[HSE06+SOC] Ba3Te2O9 (P63/mmc), electrons: highest power factor over relaxation time (300 K) = 2.6 ×10¹⁰ W/(m K² s), highest power factor over relaxation time (600 K) = 7.4 ×10¹⁰ W/(m K² s), highest power factor over relaxation time (900 K) = 12 ×10¹⁰ W/(m K² s)